Computed values

r2SCAN+rVV10 run on NbVTe4 (P2/m) finished: mean Bader charge on niobium atoms = 1.28 e, mean Bader charge on vanadium atoms = 1.12 e, mean Bader charge on tellurium atoms = -0.60 e
DFT (r2SCAN) run on MoCoIr2 (Cmcm) finished: mean Bader charge on molybdenum atoms = 1.10 e, mean Bader charge on cobalt atoms = 0.26 e, mean Bader charge on iridium atoms = -0.68 e
DFT (r2SCAN) run on FePd4CuGa2 (P4/mmm) finished: per-atom electron population of the occupied Ga(4s) states = 1.2, Ga 4s-band center vs. EF (occupied states) = -7.33 eV, per-atom electron population of the occupied Ga(4p) states = 2.4, Ga 4p-band center vs. EF (occupied states) = -3.92 eV
r2SCAN+rVV10 run on Ag3SbI2Cl6 (C2/m) finished: energy above the convex hull = 53 meV atom⁻¹, cohesive energy (E_coh) = 2.57 eV atom⁻¹, calculated density = 4.67 g/cm3, DFT+SOC formation energy = -0.642 eV atom⁻¹
hybrid DFT (HSE06) run on YInTe2 (P2/m) finished: calculated minimum direct energy gap = 1.42 eV, calculated electronic band gap Eg with SOC included = 0.95 eV, calculated min. direct gap (incl. SOC) = 1.30 eV
DFT (r2SCAN) run on Sn₄Mg (I4/mmm, tetragonal) finished: free-carrier plasma frequency = 5.60 eV, rms Fermi velocity ⟨v_F²⟩^(1/2) = 12.9 ×10⁵ m/s, ρλ = 21.9 ×10⁻¹⁶ Ω m², minimum unscreened plasma frequency = 3.11 eV, maximum Drude plasma frequency = 8.65 eV, ρ0λ along the best axis = 10.3 ×10⁻¹⁶ Ω m²
DFT (r2SCAN) run on VBeNaS₃ (Cmcm, orthorhombic) finished: me* along b = 1.2 m_0, effective mass of electrons along the crystallographic a axis = 2.0 m_0, effective electron mass in the c direction = 33 m_0
r2SCAN + spin-orbit coupling run on CsNCl (P2₁/c, monoclinic) finished: valence-band spin splitting Δv = 0.00 meV, spin-splitting coefficient αVB = 0.00 eV Å, conduction-band spin splitting = 0.00 meV, spin-splitting parameter α of the conduction band = 0.00 eV Å
r2SCAN+U+rVV10 run on SnCu₂RbCl₈ (P-1, triclinic) finished: site-averaged Cu spin moment (incl. induced contributions) = 0.50 μB
r2SCAN+rVV10 run on CoSrSi (P4/nmm, tetragonal) finished: strontium electric field gradient (Vzz) = -4.12 ×10²¹ V/m², asymmetry parameter of the electric field gradient at Sr = 0.00, Sr NQCC (absolute value) = 30.4 MHz, Sr NQR frequency ν_NQR (highest line) = 5.07 MHz, cobalt electric field gradient (Vzz) = -2.84 ×10²¹ V/m², asymmetry parameter of the electric field gradient at Co = 0.00
DFT (r2SCAN) run on Sr2MnPd3As4 (P-4m2) finished: single-crystal elastic constant C11 = 129 GPa, single-crystal elastic constant C12 = 54.2 GPa, single-crystal elastic constant C13 = 70.8 GPa, single-crystal elastic constant C33 = 128 GPa, single-crystal elastic constant C44 = 38.9 GPa, single-crystal elastic constant C66 = 24.3 GPa
DFT (r2SCAN) run on LaAlSi (I-4m2) finished: shortest Si–Si bond length = 2.37 Å, NN Al–Si separation = 2.49 Å, NN La–Al separation = 3.24 Å, NN La–Si separation = 3.29 Å